Calculated properties

ZrICl (space group C2/m, monoclinic) by HSE06+D3 => avg. interlayer spacing 7.258 angstrom
MgSb2F8 (space group C2/m, monoclinic) by HSE06+D3 => avg. interlayer spacing 4.917 angstrom
NbMoS2Se2 (space group Cm, monoclinic) by r2SCAN+D3(BJ) => avg. interlayer spacing 6.144 angstrom
PdTa2Te6 (space group C2/m, monoclinic) by r2SCAN+rVV10 => avg. interlayer spacing 6.744 angstrom
RhPoAt (space group C2/m) by r2SCAN+D3(BJ) => avg. interlayer spacing 6.209 angstrom
SbSe (space group C2/m) by r2SCAN+D3(BJ) => avg. interlayer spacing 7.066 angstrom
PdP2S6 (space group C2) by HSE06+D3 => avg. interlayer spacing 6.597 angstrom
BiSbS3 (space group C2/m, monoclinic) by HSE06+D3 => avg. interlayer spacing 9.470 angstrom
CuGeO3 (space group C2/m, monoclinic) by HSE06+D3 (remark: not the ground state) => avg. interlayer spacing 6.869 angstrom
Hf2PtS3Se3 (space group Cm, monoclinic) by HSE06+D3 => avg. interlayer spacing 6.086 angstrom
MoReS4 (space group Pc, monoclinic) by r2SCAN+D3(BJ) => avg. interlayer spacing 6.119 angstrom
Zr2TaSe5Te (space group Cm, monoclinic) by r2SCAN+D3(BJ) => avg. interlayer spacing 6.372 angstrom